Calculated properties

r2SCAN run on CaLa3O4Se3 in #38 finished: ε2^inter(3 eV) = 0.89, ε2^inter(5 eV) = 4.2
r²SCAN+rVV10 run on BaRhBiSb in #63 finished: ε2^inter(0.5 eV) = 57, ε2^inter(0.75 eV) = 40, ε2^inter(1 eV) = 24, ε2^inter(1.25 eV) = 19, ε2^inter(1.5 eV) = 17, ε2^inter(2 eV) = 14